{"formula": "K2SBr6", "sg": "Fm-3m, no. 225", "xc": "PBEsol", "compression modulus [GPa]": 16}
{"formula": "copper tantalum vanadium telluride Cu6TaVTe8", "sg": "P-4m2, no. 115", "xc": "PBEsol", "compression modulus [GPa]": 36}
{"formula": "potassium sodium gallium telluride KNa2Ga3Te6", "sg": "C2/m, no. 12", "xc": "PET-MAD-S 1.6 (machine-learned potential)", "compression modulus [GPa]": 34}
{"formula": "Pt4SnGe3Se4", "sg": "P1", "xc": "PET-OMat-S (machine-learned potential)", "compression modulus [GPa]": 109}
{"formula": "Pd-Pt-Co-Al compound PdPt5CoAl2", "sg": "Fmm2, no. 42", "xc": "EAM (force field)", "compression modulus [GPa]": 231}
{"formula": "Zr3PAs", "sg": "Cmcm", "xc": "PET-OMat-S (machine-learned potential)", "compression modulus [GPa]": 120}
{"formula": "Cr8B3C", "sg": "P422, no. 89", "xc": "SevenNet-l3i5 (machine-learned potential)", "compression modulus [GPa]": 287}
{"formula": "ordered Cd0.6Zn0.2Hg0.2Se0.2Te0.8", "sg": "Pm, no. 6", "xc": "PET-MAD-S 1.6 (machine-learned potential)", "compression modulus [GPa]": 41}
{"formula": "Y-Pd-Ag-Ga compound Y4PdAg2Ga", "sg": "R-3m, no. 166", "xc": "PBEsol", "compression modulus [GPa]": 81}
{"formula": "FePt2Ni2", "sg": "R3m", "xc": "PBEsol", "compression modulus [GPa]": 241}
{"formula": "palladium thallium bromide PdTl2Br6", "sg": "Fm-3m, no. 225", "xc": "PET-MAD-S 1.6 (machine-learned potential)", "compression modulus [GPa]": 18}
{"formula": "Ba-Ag-Ga-Al compound Ba2Ag3GaAl4", "sg": "P-4m2, no. 115", "xc": "HSE06", "compression modulus [GPa]": 52}
{"formula": "Ti4CoCu3", "sg": "I4mm", "xc": "PBEsol", "compression modulus [GPa]": 152}
{"formula": "manganese palladium telluride MnPdTe4", "sg": "C2/m, no. 12", "xc": "MACE-MPA-0 (machine-learned potential)", "compression modulus [GPa]": 41}
{"formula": "La-Rh-In compound LaRh4In6", "sg": "I-42m, no. 121", "xc": "PBEsol", "compression modulus [GPa]": 108}
{"formula": "Y3Sc3AsS5", "sg": "Cm, no. 8", "xc": "r²SCAN", "compression modulus [GPa]": 97}
{"formula": "V-Ir-Rh-Co compound VIrRhCo", "sg": "P2/m, no. 10", "xc": "r²SCAN", "compression modulus [GPa]": 298}
{"formula": "AgCuZn2", "sg": "R-3m", "xc": "MACE-MPA-0 (machine-learned potential)", "compression modulus [GPa]": 93}
{"formula": "InGeTe", "sg": "R-3m, no. 166", "xc": "MACE-MPA-0+D3(BJ) (machine-learned potential)", "compression modulus [GPa]": 26}
{"formula": "Mg2In3", "sg": "R-3m", "xc": "PBEsol", "compression modulus [GPa]": 45}
{"formula": "Mg-Rh-Au-Ag compound Mg4RhAu2Ag", "sg": "R-3m, no. 166", "xc": "PBEsol", "compression modulus [GPa]": 96}
{"formula": "strontium palladium phosphide SrPd2P4", "sg": "I4/mmm, no. 139", "xc": "PBEsol", "compression modulus [GPa]": 105}
{"formula": "Mg2Zn3S2O3", "sg": "P1", "xc": "MACE-MPA-0+D3(BJ) (machine-learned potential)", "compression modulus [GPa]": 88}
{"formula": "Fe-Co compound Fe4Co3", "sg": "I4/mmm, no. 139", "xc": "EAM (force field)", "compression modulus [GPa]": 185}
{"formula": "BaCoNiP2", "sg": "I-4m2", "xc": "MACE-MPA-0 (machine-learned potential)", "compression modulus [GPa]": 85}
{"formula": "ordered Sr0.5Ca1.5SCl2", "sg": "Pm, no. 6", "xc": "PET-OMat-S+D3(BJ) (machine-learned potential)", "compression modulus [GPa]": 26}
{"formula": "yttrium copper telluride Y2Cu2Te", "sg": "P-6m2, no. 187", "xc": "HISS", "compression modulus [GPa]": 71}
{"formula": "zirconium germanate (ZrGeO4)", "sg": "I4_1/amd, no. 141", "lab value": "ZrGeO4 (I41/a): bulk modulus 238 GPa", "xc": "PBEsol", "compression modulus [GPa]": 208}
{"formula": "calcium tin telluride Ca2SnTe3", "sg": "Immm, no. 71", "xc": "PBE0", "compression modulus [GPa]": 41}
{"formula": "Nb7Mn6", "sg": "R-3m", "xc": "PET-OMat-S (machine-learned potential)", "compression modulus [GPa]": 172}
{"formula": "molybdenum indium oxide MoInO4", "sg": "I4_1md, no. 109", "xc": "MACE-MPA-0 (machine-learned potential)", "compression modulus [GPa]": 182}
{"formula": "ordered In0.5Al1.5NP", "sg": "P3m1, no. 156", "xc": "PET-MAD-S 1.6 (machine-learned potential)", "compression modulus [GPa]": 105}